Compound; Space group; Case; Method; Remark; Result
RbInP; C2/m; -; PET-MAD-S 1.6 (machine-learned potential); without LO-TO splitting; highest zone-center phonon 264 cm⁻¹
AuZn2; Immm; -; optB88-vdW; doubtful: it relaxed to a cell whose proportions differ from the given one's by over 8%; formation energy -0.18 eV per atom
PdPt4Ni3; I4/mmm; +1.5% biaxial strain parallel to (110); DFT-PBEsol; -; strain normal to the (110) plane -1.212 %
Ti3HfCN3; P4/mmm; -; DFT-PBEsol; -; bulk modulus 282 GPa
La5CoSn; P4/mmm; -; MACE-MPA-0 (machine-learned potential); -; formation energy -0.29 eV per atom
MnVSe3; P21/m; +0.75% biaxial strain parallel to (001); HSE12s; -; largest spin moment on one atom 4.245 μB
Ba2PbS3; P-3m1; -; PBEsol+D3(BJ); -; formation energy -1.92 eV per atom
RuNi2Pt2Pd; P4/mmm; -1% biaxial strain parallel to (001); PET-OMat-S (machine-learned potential); -; volume 13.6 Å³ per atom